First-principles data

[DD-PBE0 on HSE06 geometries] Ge, substitutional Cu impurity, at the measured lattice, charge 0, spin 1/2, about Cs symmetry, nucleus: Ge with 4 Ge at 2.45 to 2.48 Å, 3.95 Å from the atom with the most spin, mean of 2 alike (remark: probably depends on the cell's size; sensitive to the k-mesh; the isotropic part lacks core polarization): ⁷³Ge isotropic HF parameter a = -2.25 MHz, anisotropic ⁷³Ge hyperfine coupling constant b (A∥ = a + 2b) = -0.97 MHz